First-principles data

Q: What does DFT-LDA give for PdRh in P-6m2 (at the lattice parameters of PtPd)?
A: The magnetic moment is 0.00 μ_B/atom.

Task: estimate the DFT (PBEsol) result for O6PbSrTe in P312.
Answer: atomic volume 15.2 Å^3/atom

Task: estimate the HISS result for Au3SbSe4 in I-42m.
Answer: DOS near E_F (about ±0.2 eV) 0.025 states/eV per atom

Q: What does DFT-LDA give for ordered Al0.5Ga0.5Pd in Cmcm?
A: The DOS near E_F (about ±0.2 eV) is 0.340 states/eV per atom.

Q: What does r2SCAN+SOC give for CuGeIn2Sr in I4mm (at the lattice parameters of SrAuIn2Ge)?
A: The DOS near E_F (about ±0.2 eV) is 0.223 states/eV per atom.

Task: estimate the r2SCAN+D3(BJ) result for AgCa4Pd4Zn in C2/m.
Answer: atomic volume 21.0 Å^3/atom

Task: estimate the r2SCAN meta-GGA result for MnP-type palladium monosilicide ((100) plane strained biaxially by -3.6%, remaining dimensions unchanged).
Answer: average nearest-neighbour interatomic distance 2.408 Å, shortest bond length from Si to its first coordination sphere 2.408 Å and distance from silicon to the furthest atom in its first coordination sphere 2.687 Å

Q: What does DFT (PBEsol) give for Sc4CSe3 in Cmmm?
A: The atomic volume is 17.8 Å^3/atom.

Task: estimate the DFT-LDA result for Ag2CdSiSSe3 in Cm (+2% biaxial strain in the (001) plane).
Answer: calculated minimum vertical band gap 0.274 eV

Task: estimate the r2SCAN meta-GGA result for ordered MgSe1.5S0.5 in Pm (remark: doubtful: the cell and its end members may not have kept one structure).
Answer: E_mix (ref. MgSe2 and MgS2, both R-3m) 13.70 meV atom⁻¹

Task: estimate the MACE-MPA-0 (machine-learned potential) result for HIOSr in P63mc.
Answer: lowest ω_opt(Γ) (< 0 if imaginary) 25.32 1/cm

Task: estimate the DFT (PBEsol) result for ordered Ca2Ta0.5Nb0.5As3 in C2.
Answer: E_f -0.71 eV per atom

Task: estimate the mBJ+SOC result for 2H-tungsten diselenide ([11-20]–[1-100] shear strain: +3.6%).
Answer: calculated VBM–CBM gap 1.15 eV
Measurements on unstrained WSe2 (P63/mmc) find a band gap of 1.2 eV (indirect).

Task: estimate the PET-OMat-S (machine-learned potential) result for ordered In0.6Al0.4As0.2Sb0.8 in R3m.
Answer: G_H 21.40 GPa, E_VRH 55.19 GPa, stiffness matrix element C11 76.24 GPa, stiffness matrix element C12 30.54 GPa, stiffness matrix element C13 24.05 GPa and stiffness matrix element C33 83.29 GPa

Q: What does r2SCAN meta-GGA give for Al2TaTi in Cmmm?
A: The DOS near E_F (about ±0.2 eV) is 0.548 states/eV per atom, the average Fermi velocity is 4.866 10⁵ m/s, the orientationally averaged unscreened plasma frequency is 5.272 eV and the bulk resistivity × MFP, directional mean is 10.12 10⁻¹⁶ Ω m².

Task: estimate the PET-OMat-S+D3(BJ) (machine-learned potential) result for La2H2ClI3 in P3m1.
Answer: compression modulus 26 GPa